Q: What does VASP (rev-vdW-DF2) give for SiO2 with ATO topology at 322 K and 1.6 bar (pure Xe)?
A: The intracrystalline transport barrier is 0.663 RT and the log10 of the Henry's law constant in mmol/(g bar) is 1.67.

Task: estimate the r2SCAN+rVV10 result for ScGa3P4(110) (I-42m) (atoms: as cut).
Answer: ionisation energy IE at the slab's level of DFT 5.35 eV and electron affinity calculated with the slab's functional 3.80 eV

Q: What does our DFT code (PBEsol) give for Si: silicon with 1 Li and 1 H added, and 1 Si removed, in charge state −2, structure a3d10f?
A: The energy relative to the starting structure is -0.50 eV.

Task: estimate the DFT code (PBEsol) result for AlN: AlN with 1 C, 1 Si and 2 H added, and 1 Al and 1 N removed, structure d2905c.
Answer: energy relative to the starting structure -1.06 eV